| Formula | Theory | Electron barrier from the lower sheet into the upper [eV] |
|---|---|---|
| CdBr₂/ZrS₃ bilayer | r2SCAN+rVV10 with HSE06 band edges | 1.08 |